{"compound": "ordered Mo0.5W0.5STe", "system": "nanosheet", "method": "DFT-LDA", "remark": "doubtful: it includes the strain energy of another functional's geometry", "formation energy per atom [eV per atom]": -0.5}
{"compound": "ordered IrPdGe0.5Si1.5", "space_group": "#6", "method": "PET-OMat-S (machine-learned potential)", "formation energy per atom [eV per atom]": -0.6}
{"compound": "WSb2", "space_group": "Fdd2", "method": "MACE-MPA-0 (machine-learned potential)", "formation energy per atom [eV per atom]": 0.3}
{"compound": "silver(I) carbonate", "space_group": "#12", "lab value": "Ag2CO3 (P21/m): formation enthalpy -120.9 kcal/mol, or -0.8738 eV/atom (298 K)", "method": "GGA-PBEsol", "remark": "doubtful: it includes the strain energy of another functional's geometry", "formation energy per atom [eV per atom]": -0.6}